Computed values

At the LAK on r2SCAN geometries level, an O atom (bonded to 1 In and 2 Zn; 3.27 Å from the defect) at an O vacancy with one H 4.3 Å away (charge +1; as H on metal; the missing O was bonded to 2 In and 1 Ga; the metals nearest to the vacant site are Ga at 1.9 Å, In at 2.4 Å, In at 2.9 Å, Zn at 3.3 Å and Zn at 4.0 Å) in low-density amorphous InGaZnO4 (4.75 g/cm³) (remark: such values missed their lab check; a learned potential made the glass) shows a C_Q(¹⁷O) of 5.33 MHz.

At the rev-vdW-DF2 level, the band of the rock of CH3 bonded to N (the highest in wavenumber of 3 such; one mode per cell) at the reacting site before the step SiMe3* → SiMe2* + Me* (earlier: SiMe3(NMe2) dissociates at its bond to NMe2) on pristine Al(111) (lateral cell size 1.1 nm²) (remark: such values missed their lab check in r2SCAN+rVV10) shows a harmonic wavenumber of 1189 cm^-1.

At the LAK on r2SCAN geometries level, an O atom (bonded to 1 Ga and 2 Zn; 2.86 Å from the defect) at an O vacancy (charge 0; the missing O was bonded to 1 Ga and 3 Zn; nearest metals Ga at 1.4 Å, Zn at 1.6 Å, Zn at 2.2 Å, Zn at 2.3 Å and Zn at 3.2 Å) in amorphous gallium zinc oxide with an atomic Ga:Zn ratio of 1:2 (remark: such values missed their lab check; a learned potential made the glass) shows a C_Q(¹⁷O) of 2.99 MHz.

At the HSE06 level, a pair made of Al-site Ge and O-site N (Ge_Al–N_O) in sapphire (aluminum oxide) (most stable geometry for each charge state) (remark: the supercell may bias an open shell's anisotropy; not checked against measurements) shows a lowest principal elastic dipole moment at charge +1 and EF = Ev (positive sign: defect expands the lattice) of 2.0 eV, an intermediate principal value of the elastic dipole tensor (positive = expansive) for charge state +1, Fermi level at the VBM of 5.1 eV and a P1 in the +1 charge state for EF = Ev (elastic dipole principal values ordered P1 ≥ P2 ≥ P3, positive for dilatation of the crystal) of 10.9 eV.